Calculated properties

Within r²SCAN, an In atom (bonded to 6 O; to 5 O without the defect; 3.16 Å from the defect) at an O vacancy holding one H (charge -1; as H on metal; the missing O was bonded to 2 In and 2 Zn; nearest metals In at 1.6 Å, In at 2.0 Å, Zn at 2.1 Å, Zn at 3.2 Å and Zn at 3.5 Å) in amorphous In-Ga-Zn oxide (In:Ga:Zn = 5:1:3) (remark: not checked against measurements; a learned potential made the glass; metals trap two of the electrons, and in HSE06 such forms are almost never as stable as charge +1; without the cell's charged background, about 0.2 eV higher per unit of positive charge; with the core hole its sign may differ) is found to have an In 1s BE shift (initial state only) vs. mean In BE of the defect-free film of 0.14 eV and a ΔE$_B$(In 1s, initial state) with respect to the same site in the defect-free cell of -0.03 eV.
A lithium interstitial in galena (lead(II) sulfide) was studied in DD-RSH-CAM, where its shortest Li–S bond length, q = +1 equals 2.46 Å.
Within r2SCAN+rVV10 with PBEsol's Born charges and ε∞, perovskite-phase BaZrO$_3$ with Ge occupying 1 of the Zr sites in 8 formula units (stress-free, space group Pm-3m, pseudocubic axes a ≤ b ≤ c, single domain at 0 K and fixed strain) (remark: this method missed its lab check; its symmetry isn't settled) is found to have a mean static relative permittivity of 47.9, a static dielectric tensor component ε$_{aa}$ of 47.9, a static permittivity ε$_b$ of 47.9 and a static dielectric constant along c of 47.9.
the aqueous conversion of [Zr(HPO4)2(OH)(H2O)2]⁻ (pentagonal bipyramidal, singlet, ligand bound by 4 phosphoryl O, protonated at phosphoryl O ×2) to [Zr(HPO4)2(OH)(H2O)4]⁻ (dodecahedral, singlet, ligand bound by 3 phosphoryl O, protonated at phosphoryl O ×2) (balanced by liquid water; ligand, in any protonation state: phosphate) was studied in ωB97M-V/SMD//B3LYP-D4 with 12 explicit outer waters and a learned potential's vibrations (remark: not checked against measurements; unsure by about 10 kJ/mol), where its standard Gibbs free energy change at 25 °C equals 7.0 kJ mol⁻¹.
Within harmonic transition-state theory on r2SCAN+rVV10//rev-vdW-DF2, the reaction TiCpCl3* → TiCpCl2* + Cl* on Si-terminated C49-TiSi2(021) (axes a < c < b) (remark: the same calculation in rev-vdW-DF2 missed its lab check on barriers; an adsorbed state has a lower form, perhaps behind a barrier; DFT didn't follow the whole path) is found to have a log10(k$_1$/s⁻¹), forward step, T = 200 °C of 10.2, a log10(k$_1$/s⁻¹), forward step, T = 300 °C of 10.6 and a log10(k$_1$/s⁻¹), forward step, T = 400 °C of 10.8.
A surface Co atom (bonded to H and 9 Co, and to B of the adsorbate; 0.1 Å above the adsorbate-free surface's top heavy atom; one of 2 alike) beside the adsorbed product of the step BH3 → BH2* + H* on Co(0001) (clean surface) (surface concentration Γ = 1.19 nm⁻²) was studied in r2SCAN ΔSCF on r2SCAN+rVV10 geometries (remark: its lab check passed, but had no case like this; its calibration, in a metal, may not carry over; the product may have lower forms; about the mean of a spin-split line), where its Co 2p3/2 binding energy (referenced to the Fermi level, calibrated to one measured line) equals 778.37 eV.
the ligand-exchange pathway from RhF$_6$ + Zn(C$_2$H$_5$)$_2$ to Rh(C$_2$H$_5$)F$_5$ + Zn(C$_2$H$_5$)F in the gas phase was studied in ωB97X-D3(BJ), where its transition-state entropy at 298 K and 1 bar (relative to the separated reactants, quartet path, step 2 of 2) equals -121.3 J/(mol K) and its zero-point contribution to the transition-state enthalpy (relative to the separated reactants, quartet path, step 2 of 2) equals -15.1 kJ/mol.
Within CCSD(T)//ωB97X-D3(BJ), the gas-phase dissociation SnMe3(NSi2H6) → SnMe2(NSi2H6) + CH3 (remark: not checked against measurements) is found to have a bond dissociation energy (BDE) at 0 K of 2.98 eV.
Strontium at the hafnium position next to titanium at the hafnium position in HfZrO$_4$ (HZO) (No. 7) (ordered alloy, lowest-energy configuration for each charge state) was studied in r²SCAN (remark: the pair may not be bound; not checked against measurements), where its charge-state transition level (2-/3-) referenced to the VBM equals 3.77 eV, its ∂(ε(-2/-3) − E$_{VBM}$)/∂P equals 24 meV/GPa and its pressure coefficient of the (-2/-3) transition level relative to the conduction band, as depth below the CBM equals -11 meV/GPa.
Within r2SCAN+rVV10, a C atom (in C8H21N3Ta; bonded to 3 H and C; one of 5 alike) of the adsorbed product of the step N-Ta(NtBu)(NEt2)2* + NH3 → N-Ta(NtBu)(NH2)(NEt2)* + HNEt2 (earlier: Ta(NtBu)(NEt2)3 binds at N-H and loses NEt2 as HNEt2) on NH$_2$/NH-terminated β-Si$_3$N$_4$(0001) with 6.0 NH$_2$ nm⁻² and 6.0 NH nm⁻² (surface concentration Γ = 0.67 nm⁻²) (remark: the product may have lower forms) is found to have a d_C-H of 1.09 Å, a bond length d(C-C) of 1.54 Å and a height relative to the topmost heavy atom of the surface before adsorption of 3.5 Å.
Carbon at the silicon position next to sulfur at the oxygen position in quartz (silicon dioxide) (No. 154) (charge +1, spin 1/2, about C1 symmetry, nucleus: O with 2 Si at 1.61 Å, 3.29 Å from the atom with the most spin) was studied in HSE, where its ¹⁷O A$_{iso}$ equals -6.75 MHz, its anisotropic part b of the ¹⁷O hyperfine interaction (A∥ = a$_{iso}$ + 2b) equals -1.79 MHz, its e²qQ/h for ¹⁷O equals -5.29 MHz, its asymmetry parameter η equals 0.25, its net spin within the atom's Voronoi cell equals 0.016 electrons and its N$_s$↑ − N$_s$↓ in the atom's PAW sphere equals 0.001 electrons.
Within LAK ΔSCF on r2SCAN geometries, a Zn atom (neighbours O at 1.93, 1.95, 2.00 and 2.02 Å; nearest metal Ga at 3.14 Å) in non-crystalline In–Ga–Zn oxide with [In]:[Ga]:[Zn] = 3:2:1 (undefected host, quenched structure no. 7) (remark: not checked against measurements; a learned potential made the glass) is found to have an E$_B$(Zn 2p) − ⟨E$_B$(Zn 2p, defect-free film)⟩ of 0.31 eV.
S on O's site next to Ti on Hf's site in monoclinic HfO2 (P21/c) (charge +1, spin 1/2, on the O site with 3 Hf at a mean 2.08 Å, about C1 symmetry, nucleus: Hf with 6 O at 2.03 to 2.21 Å and 1 S at 2.87 Å, 2.87 Å from the atom with the most spin) was studied in r2SCAN on HSE06 geometries (remark: this charge is never the stable one), where its net spin within the atom's Voronoi cell equals 0.035 electrons.
CH$_3$O/NiAl(100) adlayer system with Al termination (surface cell area 1.0 nm²) was studied in rev-vdW-DF2, where its Φ(θ = 1.0 nm⁻²) equals 3.78 eV, its average Bader charge per adsorbate at a coverage of 1.0 nm⁻² equals -0.96 e, its Φ(θ = 4.0 nm⁻²) equals 2.95 eV, its average Bader charge per adsorbate at a coverage of 4.0 nm⁻² equals -0.96 e, its Φ(θ = 6.0 nm⁻²) equals 2.62 eV and its average Bader charge per adsorbate at a coverage of 6.0 nm⁻² equals -0.95 e.
intralayer Re interstitial in free-standing monolayer 2H-WSe$_2$ was studied in dielectric-dependent range-separated hybrid r2SCAN (remark: the same atoms are lower as another defect; its charges may be different centres; a charge is only barely stable; such values missed their lab check), where its charge-state transition level (2+/1+) referenced to the VBM equals 0.02 eV, its charge-state transition level (2+/1+) under the CBM equals 2.56 eV and its (+2/+1) charge transition level relative to the vacuum level equals -5.75 eV.
Aluminum at the scandium position next to fluorine at the oxygen position in cubic scandia (No. 206) (most stable geometry for each charge state) was studied in HSE (remark: not checked against measurements), where its lowest eigenvalue of the elastic dipole tensor in charge state +1, with the Fermi level at the VBM (positive for lattice expansion) equals -10.4 eV, its middle eigenvalue of the elastic dipole tensor, charge state +1, E$_F$ at the valence band maximum (positive for lattice expansion) equals -6.7 eV and its maximum principal elastic dipole, charge +1, E$_F$ − E$_{VBM}$ = 0 (positive for expansion) equals -5.2 eV.
Within r2SCAN+rVV10, an As DB (AsGaIn back-bonded) near Al$_2$O$_3$/In$_{0.5}$Ga$_{0.5}$As(001) with As termination (1.4 Å into the In0.5Ga0.5As from interface 2, the lower As-terminated (001) face of In0.5Ga0.5As against Al2O3, total charge 0, reaction: As-H + HF → As-F + H2) (remark: one path at one site in one model; not checked against measurements) is found to have a ΔE$_{rxn}$ (separated reactants → separated products) of 0.15 eV.
the aqueous cleavage of the Si-O bond of Si(OH)3-OAs(OH)2 (a cluster model of arsenic-doped oxide) by water (helped by NH3) (3 further explicit waters, etchant at 1 mol/L, associative path) was studied in LC-ωPBE-D3(BJ)/SMD//B3LYP-D4 (remark: this method missed its lab check; the change with temperature is unreliable), where its log10 k (Eyring, per bond, k in s⁻¹, 80 °C, 1 M etchant) equals 2.3.
the gas-phase dissociative ionization e⁻ + TeCl(NHtBu) → TeCl + NHtBu⁺ (rearranged) + 2 e⁻ was studied in r2SCAN-D4//ωB97X-D3(BJ) (remark: not checked against measurements), where its E$_{th}$ (thermochemical, 0 K) equals 7.14 eV.
the surface step Rh(CH$_2$CHCH$_2$)$_2$* + H* → Rh(CH$_2$CHCH$_2$)* + CH$_3$CHCH$_2$* on the (100) face of rhodium was studied in rev-vdW-DF2 (remark: this method puts whole depositions too far uphill), where its surface reaction energy ΔE, each adsorbate in its own cell equals 0.35 eV.
Within PBEsol on HSE06 geometries, tantalum at the zirconium position next to a hydrogen interstitial in monoclinic zirconium dioxide (No. 14) (charge -1, spin 1/2, about C1 symmetry, nucleus: Ta with 1 H at 1.81 Å and 7 O at 2.07 to 2.32 Å, part of the defect and with the most spin) is found to have a net spin within the atom's Voronoi cell of 0.486 electrons.
Within r²SCAN, fluorine at the oxygen position next to fluorine at the oxygen position in alpha-quartz germania (No. 152) (charge 0, atom: F with 1 Ge at 1.77 Å, part of the defect) is found to have a QTAIM atomic charge of F in the ground state of -0.74 e.
Within r2SCAN+rVV10, SiH2(NHtBu)2 adsorbed on W(110), with half a layer of O in threefold hollows (2×1) (adsorbed without dissociation, 0.59/nm²) (remark: at best metastable, as a reacted form is lower in r2SCAN+rVV10) is found to have a shortest bond from adsorbate H to surface W of 1.91 Å, a smallest H-acceptor separation among adsorbate-donated N-H···O hydrogen bonds of 2.03 Å, a maximum adsorption-induced Si–H bond length change of 0.114 Å, a maximum adsorption-induced C–N bond length change of 0.026 Å and a maximum adsorption-induced Si–N bond length change of -0.022 Å.
MoCl5 adsorbed on bare hexagonal La2O3(0001) (coverage 0.83 per nm², intact) was studied in HSE06-D3//r2SCAN+rVV10 (remark: not checked against measurements), where its adsorption energy (negative if bound) equals -4.06 eV.
Within r²SCAN, carbon at the arsenic position next to a hydrogen interstitial in AlAs (aluminum arsenide) (charge -2, C2v symmetry, local vibrational mode: the 8th highest of 14, mostly of atoms other than the defect's H and C, in a phonon gap) (remark: its lab check passed, but had no case like this) is found to have a mode frequency (harmonic) of 308 cm⁻¹.
a Ga dangling bond (backed by three N) with Mg in place of the Ga near the interface of Al2SiO5 on GaN(0001) (0.8 Å into the GaN from its (0001) gallium-face interface with Al$_2$SiO$_5$ (interface 1)) was studied in HSE (remark: one site in one model), where its spin-only total magnetic moment of the supercell, charge state 0 equals 0.00 μB, its minimum bond length at the Mg atom (Mg–N bond), charge state 0 equals 2.001 Å and its intrinsic atomic orbital charge, Mg atom, q = 0 equals 1.63 e.
Within G0W0@ωB97X-D3(BJ)//ωB97X-D3(BJ), gaseous C3F8 (name: octafluoropropane) (remark: not checked against measurements) is found to have an ionisation energy of occupied level 8, counted from the highest, degenerate levels grouped of 20.2 eV, an ionisation energy of occupied level 9, counted from the highest, degenerate levels grouped of 21.1 eV, an ionisation energy of occupied level 10, counted from the highest, degenerate levels grouped of 21.8 eV, an ionisation energy of occupied level 11, counted from the highest, degenerate levels grouped of 22.2 eV, an ionisation energy of occupied level 12, counted from the highest, degenerate levels grouped of 23.6 eV and an ionisation energy of occupied level 13, counted from the highest, degenerate levels grouped of 25.0 eV.
MoN(CO)2* → Mo(CO)2* + N* on the Mo/N-terminated β-Mo2N(001) surface was studied in harmonic transition-state theory on optB88-vdW//rev-vdW-DF2 (remark: the same calculation in rev-vdW-DF2 missed its lab check on barriers), where its log10(k$_1$/s⁻¹), forward step, T = 200 °C equals 5.6, its log10(k$_1$/s⁻¹), forward step, T = 300 °C equals 6.9 and its log10(k$_1$/s⁻¹), forward step, T = 400 °C equals 7.9.
A Ga atom (bonded to 6 O; to 5 O without the defect; 3.67 Å from the defect) at an O vacancy with one H 2.4 Å away (charge -1; as H on metal; the missing O was bonded to 3 Ga; the metals nearest to the vacant site are Ga at 1.4 Å, Zn at 2.0 Å, Ga at 2.3 Å, Zn at 3.0 Å and Ga at 3.2 Å) in non-crystalline In–Ga–Zn oxide with [In]:[Ga]:[Zn] = 1:2:1 was studied in LAK on r2SCAN geometries (remark: such values missed their lab check; a learned potential made the glass; metals trap two of the electrons, and in HSE06 such forms are almost never as stable as charge +1), where its ⁷¹Ga quadrupole coupling C_Q (eQV_zz/h) equals 16.3 MHz.
Within r²SCAN, an O atom (bonded to 1 Ga and 3 Zn; 3.72 Å from the defect) at an O vacancy (charge +2; the missing O was bonded to 1 Ga and 2 Zn; nearest metals Zn at 1.8 Å, Ga at 1.9 Å, Zn at 2.2 Å, Ga at 3.1 Å and Zn at 3.4 Å) in non-crystalline Ga-Zn oxide of metal composition Ga:Zn = 1:2 (remark: such values missed their lab check; a learned potential made the glass; includes a lasting rearrangement of the glass) is found to have an electric quadrupole coupling constant C_Q of the O-17 nucleus of 2.64 MHz and an electric field gradient asymmetry parameter of 0.89.
Within LAK on r2SCAN geometries, an In atom (bonded to 5 O; to 6 O without the defect; 3.73 Å from the defect) at an O vacancy (charge 0; the missing O was bonded to 1 Ga and 3 Zn; nearest metals Zn at 1.4 Å, Ga at 1.6 Å, Zn at 2.4 Å, Zn at 2.6 Å and Zn at 3.3 Å) in non-crystalline In–Ga–Zn oxide with [In]:[Ga]:[Zn] = 1:3:6 (remark: such values missed their lab check, which had only other elements; a learned potential made the glass; includes a lasting rearrangement of the glass; the sign means little, as η is near 1) is found to have a C_Q(¹¹⁵In) of -199 MHz.
Phosphorus at the nitrogen position next to a vacant nitrogen site in GaN (gallium(III) nitride) (spin magnetic moments of 1 and 0 μB in charge states +2 and +1, respectively) was studied in HISS (remark: one charge is never the lowest (negative U); this method missed its lab check), where its charge-state transition level (2+/1+) referenced to the VBM equals 0.84 eV and its charge-state transition level (2+/1+) under the CBM equals 3.22 eV.